Computed values

Compound & Space group & Case & Method & Remark & Result \\
\hline
CdHgSe2 & P3m1 & on the lattice of CdHgS2 & DFT-PBE & - & computed bandgap 0.00 eV \\
GeAs$_2$S$_2$Te$_2$ & Imm2 & at 3 gigapascals & DFT-PBEsol & - & V/N 22.5 Å^3/atom \\
Ca$_2$LaCP & P4mm & at 2 gigapascals & TPSS & - & DOS near E$_F$ (about ±0.2 eV) 0.095 states/eV per atom \\
In$_3$AlGa$_2$P$_6$ & P31m & (0001) in-plane biaxial strain of +2% & r2SCAN+D3(BJ) & doubtful & ⟨ε$_∞$⟩ 9.042; long-wavelength index of refraction (isotropic average) 3.007 \\